TiMoSe₂Te₂, two-dimensional crystal | PBE | WF: 4.63 eV
C, two-dimensional crystal, in-plane ε_xx = ε_yy = -1.6% | PBEsol (remark: doubtful) | WF: 4.17 eV
TaSSe, sheet | r2SCAN (remark: doubtful) | WF: 5.65 eV
VZrTiS₆, two-dimensional crystal | HSE03 (remark: doubtful: this k-mesh is coarse for a metal) | WF: 6.46 eV
Zr2HfSnTe8, sheet | r2SCAN | WF: 5.34 eV
Nb₂MoWS₈, two-dimensional crystal | LDA | WF: 6.25 eV
InSbTe₃, two-dimensional crystal | PBEsol (remark: doubtful) | WF: 5.23 eV
WTeO₆, two-dimensional crystal | PBE (remark: doubtful) | WF: 9.01 eV